First-principles data

CsCr2NS2 (Pmm2, #25) was studied in DFT-PBE, where its largest atomic magnetic moment equals 1.95 Bohr magnetons, its saturation magnetic polarisation J_s equals 0.00 T and its energy by which FM order is favored over the best competing order equals -124 meV per magnetic atom.
MgMn2Cl6 (P42/mnm, #136) was studied in r2SCAN+U, where its largest atomic magnetic moment equals 4.50 Bohr magnetons, its saturation magnetic polarisation J_s equals 0.00 T and its energy by which FM order is favored over the best competing order equals -15 meV per magnetic atom.
C15 titanium diberyllide was studied in DFT-PBEsol, where its largest atomic magnetic moment equals 0.72 Bohr magnetons, its saturation magnetic polarisation J_s equals 0.38 T, its absolute spin polarisation at the Fermi level equals 2 % and its energy by which FM order is favored over the best competing order equals 29 meV per magnetic atom.
Ta5Co8Ga3 (Pm-3m) was studied in DFT-r2SCAN, where its largest atomic magnetic moment equals 1.32 Bohr magnetons, its saturation magnetic polarisation J_s equals 0.54 T, its absolute spin polarisation at the Fermi level equals 97 % and its energy by which FM order is favored over the best competing order equals 38 meV per magnetic atom.
Within r2SCAN+U, MnV2O7 (R-3m, #166) is found to have a largest atomic magnetic moment of 2.47 Bohr magnetons, a saturation magnetic polarisation J_s of 0.00 T and an energy by which FM order is favored over the best competing order of -10.5 meV per magnetic atom.
Ni3AsO6 (P2/m, #10) was studied in r2SCAN+U, where its largest atomic magnetic moment equals 1.68 Bohr magnetons and its saturation magnetic polarisation J_s equals 0.11 T.
Within r2SCAN+rVV10, CoVF8 (P21) is found to have a largest atomic magnetic moment of 3.01 Bohr magnetons, a saturation magnetic polarisation J_s of 0.00 T and an energy by which FM order is favored over the best competing order of -114 meV per magnetic atom.
Within DFT-r2SCAN, CoNiB (P4/mbm, #127) is found to have a largest atomic magnetic moment of 1.51 Bohr magnetons and an absolute spin polarisation at the Fermi level of 47 %.